Computed values

AlKTe2 in I-42d was studied in r²SCAN, where its electron effective mass equals 0.33 m₀.
Au2AgBr3 in Cmme was studied in r²SCAN, where its electron effective mass equals 0.50 m₀.
CdBa2Te3 in Pnma was studied in r²SCAN+rVV10, where its electron effective mass equals 0.44 m₀.
thallium molybdate in Fddd was studied in r²SCAN, where its electron effective mass equals 0.57 m₀.
PbZrAs2O8 in C2/m was studied in r²SCAN, where its electron effective mass equals 0.85 m₀.
thallium tetrathiophosphate in I-43m was studied in r²SCAN, where its electron effective mass equals 0.97 m₀.
tetragonal silver iodide in P4/nmm was studied in r²SCAN+D4, where its electron effective mass equals 0.26 m₀. Experiment gives AgI (phase not stated) an electron mass of 0.53 m_e (weighted average over directions).
Within r²SCAN, CdBaAs2O7 in P-1 is found to have an electron effective mass of 0.42 m₀.